Calculated properties

ordered Ba0.5Ca0.5Cu2Si2N in Cmmm was studied in LDA (remark: doubtful: it includes the strain energy of another functional's geometry), where its formation energy equals -0.59 eV per atom.
Within GGA-PBEsol, In3GaNAs3 in R3m is found to have a lowest q = 0 optical phonon frequency ν_opt (minus sign if imaginary) of -44.91 cm⁻¹.
Within GLLB-SC, GaN in P42/mnm is found to have a theoretical Eg of 3.23 eV. When GaN (wurtzite, P63mc) is measured, the band gap is 3.44 eV (300 K).
Within BLYP, NbIr2 in I4/mmm is found to have a formation energy of -0.28 eV per atom.